Computed values

* sublimation Mg2(C10H18N2P)4(s) → Mg2(C10H18N2P)4(g) (C10H18N2P has SMILES CC(C)(C)c1n[n-]c(C(C)(C)C)p1), ordered representation of a disordered molecular crystal, in space group P21/c, primitive cell containing 2 formula units: PBE0-D4//rev-vdW-DF2 (remark: the same calculation in rev-vdW-DF2 missed its lab check on differences between like compounds) static sublimation energy (no vibrations) 191.2 kJ/mol, sublimation enthalpy at 298 K (estimated as the static energy minus 2RT) 186.2 kJ/mol, D4 dispersion part of the static sublimation energy 212.6 kJ/mol
* SiO2 on a 4H-SiC(1-100) substrate, Si atom (bonded to 3 C at 1.83 to 1.88 Å and 1 Si at 2.25 Å; bonded to the added Si; 1.3 Å into the 4H-SiC from the interface) at Si on C's site (charge 0; 0.2 Å into the amorphous SiO2 from the interface) in a stack: PBEsol ΔSCF on HSE06 geometries (remark: atoms' shifts narrowly missed their lab check; one small model of the interface; the frozen core made Si's shifts 12% too large in test molecules) core-level Si 2p binding-energy shift (relative to the same atom without the defect) -0.50 eV, initial-state part of the Si 2p shift (relative to the same atom without the defect) -0.35 eV, final-state (screening) part of the Si 2p shift (relative to the same atom without the defect) -0.15 eV
* isolated fluorine atom on freestanding graphene with a one-ring, six-atom nanopore whose 6 rim carbons are replaced by nitrogen: HSE06-D3(BJ) on r²SCAN+rVV10 geometries (remark: barely checked against measurements) binding energy (at its deepest site, against the free atom, positive if bound) 1.34 eV, energy relative to ½ F2 (at its deepest site) -0.58 eV, energy relative to an adatom on the pristine sheet (at its deepest site) -0.10 eV
* initially bare Si(111), with adatoms and rest atoms (2×2), after adsorbing 11.7 Cl per nm², 1.53 nm² cell: r²SCAN+rVV10 (remark: a rebuilt layer, which a real surface needn't reach) mean Bader charge before the modification (lifted surface Si bonded to 3 Cl of the added atoms) 0.13 e, mean Bader charge after the modification (lifted surface Si bonded to 3 Cl of the added atoms) 2.24 e, mean length of the intact back bonds to Si before the modification (lifted surface Si bonded to 3 Cl of the added atoms) 2.470 Å, mean length of the intact back bonds to Si after the modification (lifted surface Si bonded to 3 Cl of the added atoms) 2.453 Å
* sapphire (Al2O3), interstitial C, under the most favourable growth conditions for the dopant, Δμ_C = 0 eV relative to the elemental phase: r²SCAN with HSE06 band edges (remark: a lower state may be missing; an unsure finite-size correction; not checked against measurements) formation energy with Fermi level at valence band top (charge +3) -2.88 eV
* HfO2 (amorphous, 6.7 surface F per nm²), surface F atom (bonded to Hf, and to Al of the adsorbate; 2.2 Å below the adsorbate-free surface's top heavy atom) beside intact adsorbed AlCl3, adsorbate coverage of 0.84 per nm²: r²SCAN+rVV10 (remark: one small patch, and a learned potential made the glass; the surface is metastable, as it has a lower form) bond length F-Hf 2.24 Å, bond length F-Al (to the adsorbate) 1.74 Å
* cubic diamond (C), Be-vacancy complex, charge -2, spin 1, about C3v symmetry, nucleus: C with 4 C at 1.54 to 1.56 Å, 2.47 Å from the atom with the most spin, mean of 3 alike: PBEsol on HSE06 geometries isotropic ¹³C hyperfine coupling a 11.1 MHz, axial ¹³C hyperfine coupling b (A∥ = a + 2b) 1.59 MHz, net spin on the atom (in its Voronoi cell) 0.024 electrons
* Al3 Pt2 (P-3m1), freestanding 1.48-nm-thick (01-12)-oriented thin film, thickness of 21 atomic planes: DFT-r2SCAN (remark: not checked against measurements) excess energy over the bulk crystal (0 K) 0.227 eV/atom, excess energy per nominal surface area (0 K) 1.69 J/m²